{"formula": "C13H14Cl2N2O2RuS", "sg": "P-1", "xc": "r²SCAN+rVV10 shifted to the HSE06 gap", "absorption threshold for vertical transitions at α = 1 μm⁻¹ [eV]": 3.49, "calculated absorption onset energy minus bandgap [eV]": 0.18, "absorption threshold for vertical transitions at α = 10 μm⁻¹ [eV]": 3.96, "direct contribution to the absorption coefficient at 589 nm [per μm]": 0.00, "ideal PCE at 0.5 μm absorber thickness (direct transitions only) [%]": 0.8}
{"formula": "LaUTiO6", "sg": "P-31c", "xc": "r²SCAN+U shifted to the HSE06 gap", "absorption threshold for vertical transitions at α = 1 μm⁻¹ [eV]": 4.83, "calculated absorption onset energy minus bandgap [eV]": 1.49, "absorption threshold for vertical transitions at α = 10 μm⁻¹ [eV]": 4.98, "direct contribution to the absorption coefficient at 589 nm [per μm]": 0.00, "ideal PCE at 0.5 μm absorber thickness (direct transitions only) [%]": 0.8}
{"formula": "ZnFe2O4 (zinc iron oxide)", "sg": "R3m", "xc": "r²SCAN+U shifted to the HSE06 gap", "absorption threshold for vertical transitions at α = 1 μm⁻¹ [eV]": 3.34, "calculated absorption onset energy minus bandgap [eV]": 0.62, "absorption threshold for vertical transitions at α = 10 μm⁻¹ [eV]": 3.60, "direct contribution to the absorption coefficient at 589 nm [per μm]": 0.00, "ideal PCE at 0.5 μm absorber thickness (direct transitions only) [%]": 1.7}
{"formula": "NaY2AgS4", "sg": "Imma", "xc": "r²SCAN shifted to the HSE06 gap", "absorption threshold for vertical transitions at α = 1 μm⁻¹ [eV]": 3.32, "calculated absorption onset energy minus bandgap [eV]": 0.57, "absorption threshold for vertical transitions at α = 10 μm⁻¹ [eV]": 3.73, "direct contribution to the absorption coefficient at 589 nm [per μm]": 0.00, "ideal PCE at 0.5 μm absorber thickness (direct transitions only) [%]": 1.8}
{"formula": "Ca3Ga2Cl8", "sg": "C2/m", "xc": "r²SCAN+rVV10 shifted to the HSE06 gap", "absorption threshold for vertical transitions at α = 1 μm⁻¹ [eV]": 5.07, "calculated absorption onset energy minus bandgap [eV]": 0.09, "absorption threshold for vertical transitions at α = 10 μm⁻¹ [eV]": 5.30, "direct contribution to the absorption coefficient at 589 nm [per μm]": 0.00, "ideal PCE at 0.5 μm absorber thickness (direct transitions only) [%]": 0.0}
{"formula": "C12H11NO3", "sg": "P-1", "xc": "r²SCAN+rVV10 shifted to the HSE06 gap", "absorption threshold for vertical transitions at α = 1 μm⁻¹ [eV]": 3.66, "calculated absorption onset energy minus bandgap [eV]": 0.00, "absorption threshold for vertical transitions at α = 10 μm⁻¹ [eV]": 3.68, "direct contribution to the absorption coefficient at 589 nm [per μm]": 0.00, "ideal PCE at 0.5 μm absorber thickness (direct transitions only) [%]": 0.7}
{"formula": "RbTlSbF5", "sg": "Cmcm", "xc": "r²SCAN shifted to the HSE06 gap", "absorption threshold for vertical transitions at α = 1 μm⁻¹ [eV]": 5.40, "calculated absorption onset energy minus bandgap [eV]": 0.01, "absorption threshold for vertical transitions at α = 10 μm⁻¹ [eV]": 5.76, "direct contribution to the absorption coefficient at 589 nm [per μm]": 0.00, "ideal PCE at 0.5 μm absorber thickness (direct transitions only) [%]": 0.0}
{"formula": "KTaSBr4", "sg": "C2", "xc": "r²SCAN+rVV10 shifted to the HSE06 gap", "absorption threshold for vertical transitions at α = 1 μm⁻¹ [eV]": 3.13, "calculated absorption onset energy minus bandgap [eV]": 0.26, "absorption threshold for vertical transitions at α = 10 μm⁻¹ [eV]": 3.63, "direct contribution to the absorption coefficient at 589 nm [per μm]": 0.00, "ideal PCE at 0.5 μm absorber thickness (direct transitions only) [%]": 3.1}